Simulation summary

formula, space group, system, theory, remark, E_f [eV/atom]
K3LiCr2O8, P-3m1, -, r²SCAN, doubtful: it includes the strain energy of another functional's geometry, -2.12
C₈Si₇Zr, P3m1, -, GGA-PBE, -, -0.17
ordered PbZr₀.₅Ti₀.₅O₃, Pmm2, starting from the Pm structure, SevenNet-l3i5 (machine-learned potential), -, -2.37
Pd₂Si₂Y, I4/mmm, -, GGA-PBEsol, -, -1.02